Computed values

| crystal | symmetry | case | functional | remark | result |
|---|---|---|---|---|---|
| alpha-quartz SiO$_2$ | P3$_2$21, no. 154 | hydrogen-nitrogen pair (H$_{\mathrm{i}}$–N$_{\mathrm{O}}$), charge +1, C1 symmetry, atom: the defect's N, with 1 H and 2 Si as neighbours | r2SCAN | - | single-atom (Einstein) wavenumber (stiffest axis, with all other atoms held) 974 cm-1; single-atom (Einstein) wavenumber (middle axis, with all other atoms held) 821 cm-1; single-atom (Einstein) wavenumber (softest axis, with all other atoms held) 420 cm-1 |
| amorphous InGaZnO$_4$ cooled from the melt at 270 K/ps | - | O atom (neighbours Zn at 1.91 Å (which has 4 O), Zn at 1.92 Å (4 O), Zn at 1.97 Å (4 O), Zn at 2.08 Å (4 O)), melt-quench model no. 2, without defects, 1 eV smearing, energy calibration from the experimental ZnO peak position | r2SCAN with half a core hole | not checked against measurements; a learned potential made the glass | peak cross-section of the O K-edge absorption (1st of 3 peaks) 1.45 Mb; peak cross-section of the O K-edge absorption (2nd of 3 peaks) 0.95 Mb; peak cross-section of the O K-edge absorption (3rd of 3 peaks) 0.60 Mb |
| gas-phase reaction AuCl(vtms) → AuCl + SiMe3(vinyl) | - | vtms: vinyltrimethylsilane | PBE0-D3(BJ) | this method missed its lab check | bond dissociation enthalpy at 298 K 217.5 kJ/mol; reaction entropy at 298 K and 1 bar 162 J/(mol K) |
| B-Nb2O5 | C2/c | interstitial Ru | DD-RSH-CAM | a lower state may be missing; a further charge may be stable; the carriers may be the host's own; a charge may not be stable; this method missed its lab check | highest stable charge 6 e |
| pair of bare Cu(111) and, as its reference, amorphous HfO$_2$ with 6.7 OH/nm² | - | initial uptake of tetrakis(tert-butoxo)hafnium after the inhibitor pyridine (100 Pa; a full layer wherever it stays), p$_{precursor}$ = 10 Pa | transition-state theory on optB88-vdW//r2SCAN+rVV10 (no better than guessing on published processes) | r2SCAN+rVV10 missed its lab check on sticking probabilities; first steps on ideal surfaces, not a film's selectivity; one patch of a glass that a learned potential made; this approach missed its lab check on selectivity; uptake on Cu(111) is rough | log10 of the uptake rate on Cu(111) over that on HfO2 (150 °C) -0.5 |
| lanthanum-doped wurtzite ZnO (4.17% of the cation sites) with 2.08% compensating cation vacancies | - | fully relaxed, single Zn$_{45}$La$_2$O$_{48}$ SQS | HSE06 | not checked against measurements | electromechanical coupling kt² 7.2 % |
| adsorbate-free Ge(100)-p(2×2), buckled dimers | - | etch step Cl2(g) → 2 Cl (each on 1 Ge) (Cl2 breaking its Cl-Cl bond), 1.28 nm² surface cell | HSE06-D3(BJ)//r2SCAN+rVV10 | not checked against measurements | reaction energy (from the separated reactants to the product) -4.29 eV |
| Σ11 (7 7 10)/(1 1 14)[1-10] asymmetric tilt grain boundary in bcc Ta | - | - | RPBE | not checked against measurements; a lower structure may exist; may depend on the cell's size | work of separation 3.82 J/m² |
| OSG (SiCOH) with one methyl group per three Si atoms (modeled as Si$_{30}$C$_{10}$O$_{55}$H$_{30}$) | - | one N2 molecule, bottleneck of one cell, d(center–nearest atom) = 1.79 Å in the unperturbed host, guest–host d$_{min}$ = 2.48 Å for N···H | r2SCAN on r2SCAN+rVV10 geometries | not checked against measurements; the glass is a bond-switching model; what the saddle joins is unconfirmed; the top is approximate, as no saddle converged | barrier to permeation (highest point of the easiest path through the glass, relative to the free gas) 0.18 eV; barrier to diffusion (highest point of the easiest path through the glass, relative to the lowest site) 0.23 eV |
| an As dangling bond (backed by one As, one Ga and one In) with added OH near the interface of Al2O3 on As-terminated In0.5Ga0.5As(001) | - | 0.9 Å into the In0.5Ga0.5As from interface 1, the upper As-terminated (001) face of In0.5Ga0.5As against Al2O3 | HSE06 | one site in one model; the passivant doesn't stay bonded at the defect; the defect moves or rebonds away from this site | net spin moment (charge state -2) 0.00 μB |
| isolated Li⁰–Te⁰ atom pair | - | lowest electronic state found, interaction energy divided by the bare nuclear Coulomb repulsion | scalar-relativistic r2SCAN | not checked against measurements | screening function (0.35 Å apart) 0.142; screening function (0.4 Å apart) 0.117; screening function (0.45 Å apart) 0.0976; screening function (0.5 Å apart) 0.0828; screening function (0.6 Å apart) 0.0599; screening function (0.7 Å apart) 0.0427 |
| single Mo adatom on Co(0001) with Pd in a quarter of its top layer | - | - | RPBE | not checked against measurements; functionals disagree on its spin; the added element's arrangement is assumed | hopping diffusion barrier in the easiest direction 0.889 eV; barrier for exchange with a surface atom 1.388 eV |
| splitting of RuH(PF$_3$)$_2$* into RuH(PF$_3$)* and PF$_3$* on the RuAl(100) surface with aluminum as the outermost layer | - | - | rev-vdW-DF2 | this method missed its lab check; only an estimate, as no saddle converged | activation barrier from the adsorbed reactant 1.99 eV |
| reaction Al(acac)(CH3)* → Al(acac)* + CH3* on Al/Rh-terminated RhAl(110) | - | acac: acetylacetonate | optB88-vdW//rev-vdW-DF2 | this method puts whole depositions too far uphill | reaction energy (each species adsorbed separately) 0.35 eV |
| reaction Rh(C2H4)2(Cp)* + O* → Rh(cyclo[CCHCHCHCH])(C2H4)2* + OH* on Rh(211) | - | - | harmonic transition-state theory on optB88-vdW//rev-vdW-DF2 | the same calculation in rev-vdW-DF2 missed its lab check on barriers | log10 of the forward rate constant in s⁻¹ (200 °C, per site at unit coverages) -1.1; log10 of the forward rate constant in s⁻¹ (300 °C, per site at unit coverages) 1.4; log10 of the forward rate constant in s⁻¹ (400 °C, per site at unit coverages) 3.1; log10 of the backward rate constant in s⁻¹ (300 °C, per site at unit coverages) -11.7 |
| neutral H loss channel in DEA to gaseous AlH(NH$_3$) leaving Al(NH$_3$)⁻ as a loosely bound complex | - | - | r2SCAN-D4//ωB97X-D3(BJ) | not checked against measurements | thermochemical threshold energy at 0 K 2.70 eV |